Computed values

rev-vdW-DF2 run on CH adsorbed on Si-terminated tetragonal WSi2(112) (remark: the surface itself rearranges) finished: nearest surface Si distance from adsorbate C = 1.82 Å, nearest surface W distance from adsorbate C = 2.29 Å, C–H bond distance in the adsorbate = 1.09 Å
rev-vdW-DF2 run on CNH2 adsorbed on the Si-terminated C54 TiSi2(111) surface finished: nearest surface Si distance from adsorbate C = 1.87 Å, nearest surface Ti distance from adsorbate C = 2.16 Å, nearest surface Si distance from adsorbate N = 2.06 Å, C–N bond distance in the adsorbate = 1.47 Å, longest N–H bond in the adsorbed species = 1.03 Å
rev-vdW-DF2 run on CHOH adsorbed on the (111) facet of NiSi2 with Si as the terminating layer finished: nearest surface Si distance from adsorbate C = 1.83 Å, C–H bond distance in the adsorbate = 1.10 Å, C–O bond distance in the adsorbate = 1.35 Å, O–H bond distance in the adsorbate = 0.99 Å
rev-vdW-DF2 run on CH2NH2 adsorbed on Mo/Si-terminated tetragonal MoSi2(110) finished: nearest surface Si distance from adsorbate C = 1.96 Å, nearest surface Mo distance from adsorbate N = 2.30 Å, C–H bond distance in the adsorbate = 1.10 Å, C–N bond distance in the adsorbate = 1.51 Å, N–H bond distance in the adsorbate = 1.02 Å